Computed values

Crystal; Symmetry; Method; Formation energy relative to the convex hull [meV atom⁻¹]; Density [g/cm³]
cubic radium nickel neptunium oxide Ra2NiNpO6; Fm-3m; r2SCAN+U; 0.0; 9.38